Q: What does r²SCAN on HSE06 geometries give for a vacancy of Sn in rutile SnO2 (P42/mnm) (charge -2, spin 1, about Ci symmetry, nucleus: Sn with 6 O at 2.06 to 2.08 Å, 3.57 Å from the atom with the most spin, mean of 2 alike) (remark: this charge is never the stable one; the isotropic part lacks core polarization)?
A: The a_iso(¹¹⁹Sn) is 17.6 MHz and the A_dip(¹¹⁹Sn) (A∥ = A_iso + 2A_dip) is -0.50 MHz.

Q: What does r²SCAN on HSE06 geometries give for the Sn_{Si}–O_{i} center in α-quartz O2Si (P3_221) (charge +1, spin 1/2, about C1 symmetry, nucleus: Sn with 5 O at 1.88 to 2.24 Å, part of the defect, 2.2 Å from the atom with the most spin) (remark: the isotropic part lacks core polarization)?
A: The a_iso(¹¹⁹Sn) is 77.7 MHz and the A_dip(¹¹⁹Sn) (A∥ = A_iso + 2A_dip) is 3.18 MHz.

Q: What does PBEsol on HSE06 geometries give for the N_{O}–Sn_{Ga} center in GaInO4Zn (P2/m) (Ga and Zn ordered in rows, charge +1, spin 1/2, on the O site with 2 Ga and 2 Zn at a mean 2.03 Å, about C1 symmetry, nucleus: Sn with 4 O at 1.96 to 2.14 Å and 1 N at 2.03 Å, part of the defect, 2.03 Å from the atom with the most spin) (remark: the isotropic part lacks core polarization)?
A: The a_iso(¹¹⁹Sn) is 358 MHz and the A_dip(¹¹⁹Sn) (A∥ = A_iso + 2A_dip) is 7.79 MHz.